Computed values

[r2SCAN] PbTe (P63/mmc), (010) surface, 3.9 Å film: γ_surf = 0.4 J m-2
[WC] FeB-type titanium monosilicide (remark: doubtful: it includes the strain energy of another functional's geometry): ΔE_f = -0.8 eV/atom; vs experiment: formation enthalpy = -39.2 kcal/mol (298 K)